Computed values

r2SCAN predicts that Rh2HfGe [I4/mmm] has an imaginary part of the interband dielectric function at 0.5 eV of 41, an imaginary part of the interband dielectric function at 0.75 eV of 26, an imaginary part of the interband dielectric function at 1 eV of 17, an imaginary part of the interband dielectric function at 1.25 eV of 18, an imaginary part of the interband dielectric function at 1.5 eV of 20 and an imaginary part of the interband dielectric function at 2 eV of 25. r²SCAN+rVV10 gives CsMgCd$_{3}$As$_{3}$ [Pmm2] a formation enthalpy of -0.48 eV/atom. r2SCAN gives Na$_{2}$AcAlH$_{8}$ [P2/m] a mean atomic volume of 11.6 Å^3/atom. r2SCAN predicts that CaCuF$_{6}$ [R-3m] has a ħω_p (intraband, unscreened) of 2.00 eV, a minimum principal-axis bare plasma energy ħω_p,min of 1.69 eV, a lowest plasmon energy of 1.20 eV, an extent of the optically clear region above the plasmon energy of 0.14 eV, a solar absorptance at zero transmittance of 75 % and a daylight transmittance of a 10 nm film of 66 %. r²SCAN+rVV10 predicts that Cd$_{3}$(C$_{4}$O$_{4}$)$_{2}$(OH)$_{2}$ [C2/m] has an elastic modulus c$_{11}$ of 55.0 GPa, an elastic modulus c$_{12}$ of 38.2 GPa, an elastic modulus c$_{13}$ of 53.1 GPa, an elastic modulus c$_{22}$ of 138 GPa, an elastic modulus c$_{23}$ of 44.5 GPa and an elastic modulus c$_{33}$ of 85.4 GPa. r2SCAN gives MgZn$_{2}$In [Amm2] a Bader volume averaged over Mg sites of 7.3 Å3, a Bader volume averaged over Zn sites of 22.0 Å3 and a Bader volume averaged over In sites of 24.6 Å3. r2SCAN gives LaScNi$_{10}$ [Pmmm] a mean atomic volume of 13.2 Å^3/atom. r2SCAN predicts that Pd$_{4}$B [I4$_{1}$/amd] has a Fermi-level density of states of 0.32 per eV per atom. r2SCAN predicts that ZrNi$_{15}$Si$_{4}$ [P4/mmm] has a (ρλ)_max (worst transport axis) of 49.4 ×10⁻¹⁶ Ω m². r2SCAN gives ordered CaNiGe$_{0.5}$Si$_{0.5}$ [P4mm] a ħω_p (intraband, unscreened) of 4.27 eV, a minimum principal-axis bare plasma energy ħω_p,min of 2.78 eV, a lowest plasmon energy of 13.95 eV, a solar absorptance at zero transmittance of 46 %, a daylight transmittance of a 10 nm film of 35 % and a bandwidth of hyperbolic dispersion of 0.00 eV. r2SCAN predicts that Pd$_{3}$Ge$_{2}$ [Cmcm] has a (ρλ)_max (worst transport axis) of 19.5 ×10⁻¹⁶ Ω m². r²SCAN+rVV10 gives ordered SiTe$_{1.5}$S$_{0.5}$ [Cm] a DOS effective mass m$_{d}$* of the conduction band of 0.55 m_e, an effective density of states in the conduction band at 300 K of 1e+19 cm⁻³, a spacing of the two lowest CBs of 1.75 eV, an effective mass of holes of 1.4 m_e, a density of states effective mass of holes of 2.4 m_e and a N$_{V}$ (300 K) of 9.2e+19 cm⁻³.